Ni2In-type MnPtGa, Al as a dilute alloying solute; DFT (r2SCAN) (remark: it replaces Ga; with a chemical potential of -0.45 eV for the replaced atom); heat of solution from its element -0.98 eV
C54 TiSi2 [Fddd], dilute Y solute; DFT (r2SCAN) (remark: it replaces Ti; with a chemical potential of -1.59 eV for the replaced atom); heat of solution from its element 0.75 eV